The (110) surface of CuBe (Pm-3m) was studied in RPBE, where its ΔE_O (RPBE) equals -1.04 eV.